First-principles data

| crystal | space group | theory | remark | polycrystalline shear wave velocity [km s⁻¹] | θD from elastic constants [K] |
|---|---|---|---|---|---|
| AlBiGaP | Cc | PET-MAD-S 1.6 (machine-learned potential) | - | 2.495 | 280.3 |
| Al₂B₂GaN₅ | R3m | GGA-PBEsol | - | 5.363 | 862.8 |
| NbNiPt | C2/c | r2SCAN meta-GGA | - | 2.536 | 348.2 |
| BaCu₂S₃SeSi | P1 | GGA-PBEsol | - | 2.170 | 256.6 |
| CoCuNi | P4mm | GGA-PBEsol | - | 3.075 | 464.8 |
| As₄HgMgSn₂ | I-4 | PET-OMat-S (machine-learned potential) | - | 1.980 | 213.6 |
| Sr5CaO6 | C2/m | GGA-PBEsol | - | 3.549 | 462.2 |
| Ga₂NbO₈Ta | Cm | SevenNet-0+D3(BJ) (machine-learned potential) | - | 3.122 | 447.3 |
| CsSiH3 | P21/m | r2SCAN meta-GGA | - | 1.470 | 176.0 |
| Ca₂MgSe₃ | Cc | MACE-MPA-0 (machine-learned potential) | - | 1.544 | 162.9 |
| SrPb4SeS4 | Imm2 | GGA-PBEsol | - | 2.080 | 231.3 |
| HfSn₂V₂Zr | Cmcm | GGA-PBEsol | - | 2.263 | 284.4 |
| ordered Zr₂Si₀.₇₅Ge₀.₂₅ | P422 | MACE-MPA-0 (machine-learned potential) | - | 3.491 | 427.7 |
| Ga₂Ge₃La₄Si₃ | C2 | SevenNet-0 (machine-learned potential) | doubtful: it relaxed to a cell whose proportions differ from the given one's by over 8% | 1.641 | 194.0 |
| BaI₂Pt₂Sr₃ | Pm | PET-MAD-S 1.6 (machine-learned potential) | - | 1.497 | 154.4 |
| O₈ScV₂Y | I-4m2 | PET-OMAD-S (machine-learned potential) | - | 3.526 | 509.4 |